First-principles data

crystal & space group & functional & static refractive index n(0) & high-frequency dielectric constant ε∞ & 589 nm refractive index & long-wavelength birefringence & double refraction for 589 nm light & direct absorption onset at α = 1 μm⁻¹ [eV] \\
\hline
YMnInSe3 & P21/m & r2SCAN+rVV10 shifted to the HSE06 gap & 2.70 & 7.28 & 3.05 & 0.066 & 0.085 & 2.27 \\